Computed values

Q: What does r2SCAN meta-GGA give for YZrSe<sub>2</sub> (R-3m)?
A: The optical transmission window width above the lowest-energy plasmon is 0.00 eV, the width of the hyperbolic energy window is 0.00 eV, the C* is 17, the lightness index L* is 86, the a* (+ red, − green) is 0.00 and the color coordinate b* is 17.

Task: estimate the r2SCAN meta-GGA result for CaW<sub>2</sub>O<sub>6</sub> (Pmn2<sub>1</sub>).
Answer: optical transmission window width above the lowest-energy plasmon 1.70 eV, width of the hyperbolic energy window 0.00 eV, C* 105.0, lightness index L* 84, a* (+ red, − green) 0.00 and color coordinate b* 105.0